Simulation summary

compound  system  theory  remark  result
low-density amorphous InGaZnO4 (4.75 g/cm³)  In atom (with a share of the trapped electrons; neighbours O at 2.12 and 2.19 Å; nearest metal In at 3.39 Å; 3.6 Å from the defect) at interstitial H (charge -1; as a hydroxyl; nearest metals Zn at 2.5 Å, In at 2.7 Å, In at 2.7 Å, Ga at 2.9 Å and Ga at 3.6 Å)  LAK ΔSCF on r2SCAN geometries  not checked against measurements; a learned potential made the glass; it may ionize in a larger cell; metals trap two of the electrons, and in HSE06 such forms are almost never as stable as charge +1; without the cell's charged background, about 0.2 eV higher per unit of positive charge  core-level In 3d binding-energy shift (relative to its element's mean in the defect-free film) -0.77 eV
amorphous In2O3 (a-In2O3)  In atom (neighbours O at 2.07, 2.10, 2.13 and 2.22 Å; H at 1.94 Å; nearest metal In at 3.30 Å; 1.94 Å from the defect) at an O vacancy holding two H (charge +2; as one H on metal and a hydroxyl; the missing O was bonded to 4 In; nearest metals In at 2.0 Å, In at 2.1 Å, In at 2.7 Å, In at 2.8 Å and In at 3.8 Å)  HSE06 ΔSCF on r2SCAN geometries  not checked against measurements; a learned potential made the glass; without the cell's charged background, about 0.2 eV higher per unit of positive charge  core-level In 3d binding-energy shift (relative to its element's mean in the defect-free film) 0.51 eV
a-InGaZnO (In:Ga:Zn = 10:1:1)  In atom (with a share of the trapped electrons; neighbours O at 2.12, 2.16, 2.16 and 2.16 Å; nearest metal Ga at 2.81 Å; 5.45 Å from the defect) at interstitial H (charge -1; as a hydroxyl; nearest metals In at 2.6 Å, Ga at 2.7 Å, In at 2.7 Å, In at 2.7 Å and In at 2.8 Å)  HSE06 ΔSCF on r2SCAN geometries  not checked against measurements; a learned potential made the glass; it may ionize in a larger cell; metals trap two of the electrons, and in HSE06 such forms are almost never as stable as charge +1; without the cell's charged background, about 0.2 eV higher per unit of positive charge  core-level In 3d binding-energy shift (relative to its element's mean in the defect-free film) -0.37 eV
a-InGaZnO (In:Ga:Zn = 4:2:3)  nearest metal to an H on metal at an O vacancy holding one H (charge -1; with two electrons trapped on metals)  LAK ΔSCF on r2SCAN geometries  not checked against measurements; a learned potential made the glass; without the cell's charged background, about 0.2 eV higher per unit of positive charge; most sites may ionize in a larger cell; some sites include a lasting rearrangement of the glass; most sites are probably less stable than at charge +1  core-level In 3d binding-energy shift (relative to its element's mean in the defect-free film, mean over 5 sites where that is In) 0.14 eV; core-level In 3d binding-energy shift (relative to its element's mean in the defect-free film, lowest of 5 sites where that is In) -0.29 eV; core-level In 3d binding-energy shift (relative to its element's mean in the defect-free film, highest of 5 sites where that is In) 0.51 eV